We ran r²SCAN on SrLaZn2 (space group P4/mmm) and found that its real part of the dielectric function at 633 nm is -6.9 and its absorptive part ε_2 of the complex permittivity for 633 nm light is 16.
When SrCa2Cu2Ge2 (space group R-3m, rhombohedral) is calculated with r²SCAN, the real part of the dielectric function at 633 nm is 24 and the absorptive part ε_2 of the complex permittivity for 633 nm light is 12.
When manganese diboride (MnB2) (space group Pmmn, orthorhombic) is calculated with r²SCAN, the real part of the dielectric function at 633 nm is 13 and the absorptive part ε_2 of the complex permittivity for 633 nm light is 19.
When La3Mg2Al7 (space group R-3m, rhombohedral) is calculated with r²SCAN, the real part of the dielectric function at 633 nm is -2.8 and the absorptive part ε_2 of the complex permittivity for 633 nm light is 31.